First-principles data

| Compound | Space group | Functional | Remark | E_mix (ref. MgSn5O6 and MgGe5O6, both Pmm2) [meV per atom] |
|---|---|---|---|---|
| MgSn2Ge3O6 | Pmm2 | rev-vdW-DF2 | doubtful: it includes the strain energy of another functional's geometry | 10.52 |